DFT results

HSE06 hybrid DFT run on Rh₂O₃ (space group Pbcn, no. 60), (010) face, 7.7-Å-thick slab finished: ionization potential = 5.91 eV
HSE06 hybrid DFT run on FrK₂CrO₄ (space group I4̄2m, no. 121), (100) face, 9.6-Å-thick slab finished: ionization potential = 4.24 eV
GGA-PBEsol run on Ca₂SF₂, (11-20) film, film thickness ~10 Å, plane indexed on the ordered lattice, Pb replacing the outermost Ca atoms finished: ionization potential = 5.03 eV
rev-vdW-DF2 run on Sn₂Se₃Te (space group Pm, no. 6), sheet, 1L (remark: doubtful) finished: ionization potential = 5.70 eV
r2SCAN meta-GGA run on CaMnF6 (space group C2/m), (100) surface, 3.9 Å film finished: ionization potential = 8.44 eV
HSE12s run on NaMnCl3 (space group R-3), (10-11) surface, 10.8 Å film finished: ionization potential = 7.34 eV
HSE12s run on MgCd₄O₅, (001) film, thickness ~9 Å, Ca replacing the outermost Cd atoms finished: ionization potential = 4.95 eV
r2SCAN meta-GGA run on KNOF2 (space group Pnma), (100) surface, 3.4 Å film finished: ionization potential = 6.82 eV
r2SCAN meta-GGA run on Cs₂AgAuTe₂ (space group P6̄m2, no. 187), (112̄0) face, 7.1-Å-thick slab finished: ionization potential = 4.26 eV
r2SCAN meta-GGA run on InAlSe₃, sheet (remark: doubtful) finished: ionization potential = 6.55 eV
DFT-LDA run on AgTlO2 (space group R-3m), (11-20) surface, 3.4 Å film finished: ionization potential = 5.92 eV
r2SCAN meta-GGA run on double perovskite Ca₂ScOsO₆, (010) face, 5.6-Å-thick slab (remark: not the ground state) finished: ionization potential = 4.76 eV